amorphous HfO2 surface with 6.7 F atoms per nm², reaction F* + Hf(MeCp)2Me(OMe) → Me* + Hf(MeCp)2F(OMe) (Hf(MeCp)2Me(OMe) = methoxo(methyl)bis(methylcyclopentadienyl)hafnium), 1.19 nm² cell
functional: ωB97M-V//r²SCAN+rVV10
remark: not checked against measurements; one patch of a glass that a learned potential made; the slab has a lower form
reaction energy to the adsorbed products, relative to the separated reactants: -1.36 eV
overall reaction energy, separated reactants to separated products: 0.15 eV
by-product desorption energy: 1.51 eV